Task: estimate the r2SCAN+rVV10 with HSE06 band edges result for orthorhombic NaMgF$_{3}$ (001)/monoclinic Nb$_{2}$O$_{5}$ (100).
Answer: barrier height for holes going from NaMgF$_{3}$ to Nb$_{2}$O$_{5}$ -2.43 eV and barrier height for electrons going from Nb$_{2}$O$_{5}$ to NaMgF$_{3}$ 3.07 eV

Q: What does r2SCAN+rVV10 give for cubic Nb (110) grown on cubic SrF$_{2}$ (110), lattice match 2 (remark: this method failed a lab check: work of separation)?
A: The work of separation W$_{sep}$ is 0.670 J m-2.

Q: What does HSE06+SOC give for GaSb/Zn0.3125Cd0.6875Se0.9375Te0.0625 on InAs(110) (remark: this method failed a lab check: barrier for electrons)?
A: The barrier height for electrons going from GaSb to Zn$_{0.3125}$Cd$_{0.6875}$Se$_{0.9375}$Te$_{0.0625}$ is -0.640 eV.

Task: estimate the r2SCAN+rVV10 with HSE06 band edges result for trigonal SnSe$_{2}$ (0001)/tetragonal CuInS$_{2}$ (101).
Answer: barrier height for holes going from SnSe$_{2}$ to CuInS$_{2}$ -0.382 eV and barrier height for electrons going from CuInS$_{2}$ to SnSe$_{2}$ -0.301 eV

Task: estimate the r2SCAN+rVV10 result for orthorhombic GeSe (100) grown on GaSe (0001) [P6$_{3}$/mmc].
Answer: work of separation W$_{sep}$ 0.292 J m-2, shortest interatomic distance across the interface 3.43 Å and interface dipole 0.100 eV

Q: What does r2SCAN+rVV10 with HSE06 band edges give for trigonal BaZnO$_{2}$ (01-12)/cubic InP (100), lattice match 2?
A: The barrier height for holes going from BaZnO$_{2}$ to InP is -1.66 eV and the barrier height for electrons going from InP to BaZnO$_{2}$ is 0.935 eV.

Q: What does r2SCAN+rVV10 with HSE06 band edges give for cubic LaH$_{2}$ (110) on orthorhombic PbZrO$_{3}$ (001) (remark: this method failed a lab check: a barrier's change between two metals on one substrate)?
A: The electron barrier height is 1.13 eV and the hole barrier height is 2.41 eV.

Task: estimate the r2SCAN+rVV10 result for cubic Ar (100) grown on hexagonal AlN (11-20).
Answer: work of separation W$_{sep}$ 0.192 J m-2, shortest interatomic distance across the interface 3.05 Å and interface dipole -0.727 eV

Task: estimate the HSE06+SOC result for In0.5Al0.5Sb/In0.6875Al0.3125Sb on InSb(001).
Answer: barrier height for electrons going from In$_{0.5}$Al$_{0.5}$Sb to In$_{0.6875}$Al$_{0.3125}$Sb -0.188 eV, barrier height for holes going from In$_{0.5}$Al$_{0.5}$Sb to In$_{0.6875}$Al$_{0.3125}$Sb -0.0403 eV, calculated bandgap of In$_{0.5}$Al$_{0.5}$Sb 0.677 eV and calculated bandgap of In$_{0.6875}$Al$_{0.3125}$Sb 0.448 eV

Q: What does r2SCAN+rVV10 give for rhombohedral LiPb (10-11) grown on hexagonal Ti$_{2}$AlN (0001)?
A: The work of separation W$_{sep}$ is 2.88 J m-2, the shortest interatomic distance across the interface is 2.82 Å and the ΔΦ (LiPb relative to Ti$_{2}$AlN) is -0.782 eV.

Q: What does r2SCAN+rVV10 with HSE06 band edges give for cubic SrTiO$_{3}$ (100)/monoclinic Lu$_{2}$Si$_{2}$O$_{7}$ (110)?
A: The barrier height for holes going from SrTiO$_{3}$ to Lu$_{2}$Si$_{2}$O$_{7}$ is 1.12 eV and the barrier height for electrons going from Lu$_{2}$Si$_{2}$O$_{7}$ to SrTiO$_{3}$ is -2.27 eV.

Q: What does r2SCAN+rVV10 give for hexagonal Ti$_{5}$Si$_{3}$ (10-10) grown on tetragonal HgCdTe$_{2}$ (100) [zincblende (110)], lattice match 2?
A: The shortest interatomic distance across the interface is 2.67 Å and the interface dipole is -0.635 eV.

Task: estimate the r2SCAN+rVV10 result for cubic Mg$_{2}$Sn (111) grown on cubic InP (111)A, lattice match 3.
Answer: work of separation W$_{sep}$ 1.08 J m-2, shortest interatomic distance across the interface 2.59 Å and interface dipole -0.635 eV

Q: What does r2SCAN+rVV10 give for monoclinic Ta$_{2}$Se$_{3}$ (10-1) grown on orthorhombic BaPbO$_{3}$ (121)?
A: The shortest interatomic distance across the interface is 1.76 Å and the interface dipole is -0.698 eV.

Q: What does r2SCAN+rVV10 give for orthorhombic GeAsSe (001) grown on tetragonal HfO$_{2}$ (100), lattice match 2?
A: The work of separation W$_{sep}$ is 0.458 J m-2, the shortest interatomic distance across the interface is 2.96 Å and the interface dipole is -0.181 eV.

Task: estimate the r2SCAN+rVV10 with HSE06 band edges result for P63/mmc Sr(0001) on P213 FeSi(100) (remark: this method failed a lab check: a barrier's change between two metals on one substrate).
Answer: electron barrier height 0.794 eV and hole barrier height 0.662 eV